DFT results

At the r2SCAN meta-GGA level, Ac3Pd4 in R-3 shows a magnetic moment of 0.0 μB per atom.